Computed values

PBEsol run on Cd2 S3 Se1 Zn2 [Cmm2], under uniaxial strain of +3.6% in the [010] direction, other dimensions fixed (remark: doubtful) finished: low-frequency dielectric constant = 11
PBEsol run on Au2 Bi1 Cs4 P1 [Amm2] (remark: doubtful) finished: low-frequency dielectric constant = 15